optB88-vdW//PBE0-D3(BJ) predicts that the gas-phase reaction CH3C(CH2)NH2 → CH3C(CH2)NH + H has an enthalpy of reaction at 298 K of 364.5 kJ mol⁻¹.
r2SCAN+rVV10 predicts that the reaction C4H11O2Si* + H* → C4H10 + H2O2Si* at a full inhibitor layer of butyltrihydroxysilane (bound by Si(nBu)(OH)3 + H* → SiC4H11O2* + H2O; 2.8 per nm²) on a-SiO2 with a surface OH coverage of 4.1 per nm² (surface cell area 1.45 nm²) (remark: one patch of a glass that a learned potential made; the slab has a lower form) has a dTS(H–C) of the bond formed in the reaction of 1.33 Å, a Si–C separation at the saddle point for the bond that breaks of 2.05 Å, an O–H separation at the saddle point for the bond that breaks of 1.31 Å and a lower bound on the imaginary frequency along the reaction coordinate at the transition state of 1047 1/cm.
rev-vdW-DF2 predicts that BO* on Rh(111) has a minimum adsorbate–surface B–Rh distance of 2.17 Å and an intramolecular B–O bond length of the adsorbed species of 1.24 Å.
ωB97M-V//ωB97X-D3(BJ) predicts that the gas-phase dissociative ionization e⁻ + GeMe3(StBu) → GeMe3⁺ + StBu + 2 e⁻ (remark: not checked against measurements) has a thermodynamic energy threshold E_thr at 0 K of 9.63 eV.